* Rh$_{3}$InAl$_{2}$ (P4/mmm): r2SCAN meta-GGA mean atoms-in-molecules (AIM) charge on Rh -1.59 e, mean atoms-in-molecules (AIM) charge on In 0.61 e, mean atoms-in-molecules (AIM) charge on Al 2.08 e
* C$_{8}$H$_{7}$ClO (P2$_{1}$2$_{1}$2$_{1}$): r2SCAN+rVV10 mean atoms-in-molecules (AIM) charge on C 0.11 e, mean atoms-in-molecules (AIM) charge on H 0.08 e, mean atoms-in-molecules (AIM) charge on O -1.20 e, mean atoms-in-molecules (AIM) charge on Cl -0.24 e
* DyZn$_{3}$ (Pnma): r2SCAN meta-GGA mean atoms-in-molecules (AIM) charge on Dy 1.50 e, mean atoms-in-molecules (AIM) charge on Zn -0.50 e
* AcCdSbO (P4/nmm): r2SCAN meta-GGA mean atoms-in-molecules (AIM) charge on Ac 2.14 e, mean atoms-in-molecules (AIM) charge on Cd 0.31 e, mean atoms-in-molecules (AIM) charge on Sb -0.99 e, mean atoms-in-molecules (AIM) charge on O -1.46 e
* CaAs2S4 (P1): r2SCAN+rVV10 mean atoms-in-molecules (AIM) charge on Ca 1.55 e, mean atoms-in-molecules (AIM) charge on As 0.84 e, mean atoms-in-molecules (AIM) charge on S -0.81 e
* Ca$_{2}$YAg (P4mm): r2SCAN meta-GGA mean atoms-in-molecules (AIM) charge on Ca 0.90 e, mean atoms-in-molecules (AIM) charge on Y 0.27 e, mean atoms-in-molecules (AIM) charge on Ag -2.06 e
* Pr6N3S4Br (Pnma): r2SCAN meta-GGA mean atoms-in-molecules (AIM) charge on Pr 1.92 e, mean atoms-in-molecules (AIM) charge on N -1.75 e, mean atoms-in-molecules (AIM) charge on S -1.38 e, mean atoms-in-molecules (AIM) charge on Br -0.77 e
* Cs$_{4}$KI$_{5}$ (I4/mmm): r2SCAN+rVV10 mean atoms-in-molecules (AIM) charge on Cs 0.81 e, mean atoms-in-molecules (AIM) charge on K 0.86 e, mean atoms-in-molecules (AIM) charge on I -0.82 e
* ZrPt9Al2 (P4/mmm): r2SCAN meta-GGA mean atoms-in-molecules (AIM) charge on Zr 1.95 e, mean atoms-in-molecules (AIM) charge on Pt -0.69 e, mean atoms-in-molecules (AIM) charge on Al 2.13 e
* CaEu$_{3}$V$_{4}$O$_{12}$ (Pm): r2SCAN+U mean atoms-in-molecules (AIM) charge on Ca 1.61 e, mean atoms-in-molecules (AIM) charge on Eu 1.88 e, mean atoms-in-molecules (AIM) charge on V 2.11 e, mean atoms-in-molecules (AIM) charge on O -1.31 e
* La$_{2}$Pt$_{3}$ZnGa$_{4}$ (P$\bar{4}$m2): r2SCAN meta-GGA mean atoms-in-molecules (AIM) charge on La 1.64 e, mean atoms-in-molecules (AIM) charge on Pt -1.44 e, mean atoms-in-molecules (AIM) charge on Zn -0.03 e, mean atoms-in-molecules (AIM) charge on Ga 0.27 e
* CaLaAu (P$\bar{6}$2m): r2SCAN meta-GGA mean atoms-in-molecules (AIM) charge on Ca 1.23 e, mean atoms-in-molecules (AIM) charge on La 1.18 e, mean atoms-in-molecules (AIM) charge on Au -2.41 e
* Ti2S3 (P21/m): r2SCAN meta-GGA mean atoms-in-molecules (AIM) charge on Ti 1.68 e, mean atoms-in-molecules (AIM) charge on S -1.12 e
* Y$_{4}$CuGa$_{3}$ (P4/mmm): r2SCAN meta-GGA mean atoms-in-molecules (AIM) charge on Y 1.49 e, mean atoms-in-molecules (AIM) charge on Cu -1.26 e, mean atoms-in-molecules (AIM) charge on Ga -1.56 e
* ZrMn$_{4}$Pt$_{15}$ (P4/mmm): r2SCAN meta-GGA mean atoms-in-molecules (AIM) charge on Zr 1.95 e, mean atoms-in-molecules (AIM) charge on Mn 1.12 e, mean atoms-in-molecules (AIM) charge on Pt -0.43 e
* Y$_{2}$Pd$_{2}$Al$_{3}$ (C2/m): r2SCAN meta-GGA mean atoms-in-molecules (AIM) charge on Y 1.61 e, mean atoms-in-molecules (AIM) charge on Pd -2.61 e, mean atoms-in-molecules (AIM) charge on Al 0.67 e
* V$_{6}$ZnAl$_{5}$ (Immm): r2SCAN meta-GGA mean atoms-in-molecules (AIM) charge on V 0.29 e, mean atoms-in-molecules (AIM) charge on Zn -1.01 e, mean atoms-in-molecules (AIM) charge on Al -0.14 e
* TaV2Mo2 (R-3m): r2SCAN meta-GGA mean atoms-in-molecules (AIM) charge on Ta 0.29 e, mean atoms-in-molecules (AIM) charge on V 0.59 e, mean atoms-in-molecules (AIM) charge on Mo -0.74 e
* Ag$_{7}$SeS$_{3}$ (Cm): r2SCAN meta-GGA mean atoms-in-molecules (AIM) charge on Ag 0.37 e, mean atoms-in-molecules (AIM) charge on Se -0.44 e, mean atoms-in-molecules (AIM) charge on S -0.72 e
* Sc$_{4}$V$_{2}$Ge$_{3}$C$_{3}$ (C2/c): r2SCAN meta-GGA mean atoms-in-molecules (AIM) charge on Sc 1.61 e, mean atoms-in-molecules (AIM) charge on V 1.33 e, mean atoms-in-molecules (AIM) charge on Ge -1.06 e, mean atoms-in-molecules (AIM) charge on C -1.98 e
* Zr$_{3}$Zn$_{2}$ (P4/mmm): r2SCAN meta-GGA mean atoms-in-molecules (AIM) charge on Zr 0.75 e, mean atoms-in-molecules (AIM) charge on Zn -1.12 e
* Ca2CrNbO6 (I4/m): r2SCAN+U mean atoms-in-molecules (AIM) charge on Ca 1.62 e, mean atoms-in-molecules (AIM) charge on Cr 1.91 e, mean atoms-in-molecules (AIM) charge on Nb 2.83 e, mean atoms-in-molecules (AIM) charge on O -1.33 e
* C$_{10}$H$_{16}$MnO$_{9}$S (P2$_{1}$): r2SCAN+rVV10 mean atoms-in-molecules (AIM) charge on Mn 1.58 e, mean atoms-in-molecules (AIM) charge on H 0.36 e, mean atoms-in-molecules (AIM) charge on C 0.41 e, mean atoms-in-molecules (AIM) charge on O -1.27 e, mean atoms-in-molecules (AIM) charge on S 0.06 e
* La$_{2}$PtGa$_{8}$ (P4/mmm): r2SCAN meta-GGA mean atoms-in-molecules (AIM) charge on La 1.26 e, mean atoms-in-molecules (AIM) charge on Pt -1.40 e, mean atoms-in-molecules (AIM) charge on Ga -0.14 e
* Na$_{5}$CoO$_{2}$Se (P4/mmm): r2SCAN meta-GGA mean atoms-in-molecules (AIM) charge on Na 0.84 e, mean atoms-in-molecules (AIM) charge on Co 0.26 e, mean atoms-in-molecules (AIM) charge on O -1.40 e, mean atoms-in-molecules (AIM) charge on Se -1.65 e
* C34H32N2S2 (P-1): r2SCAN+rVV10 mean atoms-in-molecules (AIM) charge on C 0.02 e, mean atoms-in-molecules (AIM) charge on H 0.03 e, mean atoms-in-molecules (AIM) charge on N -1.12 e, mean atoms-in-molecules (AIM) charge on S 0.24 e
* Rb2BaP2O7 (R32): r2SCAN meta-GGA mean atoms-in-molecules (AIM) charge on Rb 0.89 e, mean atoms-in-molecules (AIM) charge on Ba 1.71 e, mean atoms-in-molecules (AIM) charge on P 3.86 e, mean atoms-in-molecules (AIM) charge on O -1.60 e
* BaSrNi (C2/m): r2SCAN+rVV10 mean atoms-in-molecules (AIM) charge on Ba 0.67 e, mean atoms-in-molecules (AIM) charge on Sr 0.61 e, mean atoms-in-molecules (AIM) charge on Ni -1.25 e
* Ac$_{5}$O$_{4}$(TeO$_{3}$)$_{2}$I$_{3}$ (C2/m): r2SCAN meta-GGA mean atoms-in-molecules (AIM) charge on Ac 2.27 e, mean atoms-in-molecules (AIM) charge on Te 2.27 e, mean atoms-in-molecules (AIM) charge on I -0.71 e, mean atoms-in-molecules (AIM) charge on O -1.38 e
* V$_{4}$ZnGeC$_{2}$ (P$\bar{6}$m2): r2SCAN meta-GGA mean atoms-in-molecules (AIM) charge on V 1.24 e, mean atoms-in-molecules (AIM) charge on Zn -0.55 e, mean atoms-in-molecules (AIM) charge on Ge -0.79 e, mean atoms-in-molecules (AIM) charge on C -1.81 e
* Sc$_{2}$Rh$_{3}$Al$_{9}$ (C2/c): r2SCAN meta-GGA mean atoms-in-molecules (AIM) charge on Sc 1.48 e, mean atoms-in-molecules (AIM) charge on Rh -4.57 e, mean atoms-in-molecules (AIM) charge on Al 1.19 e
* Rb$_{2}$Hf$_{6}$O$_{13}$ (C2/m): r2SCAN meta-GGA mean atoms-in-molecules (AIM) charge on Rb 0.87 e, mean atoms-in-molecules (AIM) charge on Hf 2.68 e, mean atoms-in-molecules (AIM) charge on O -1.37 e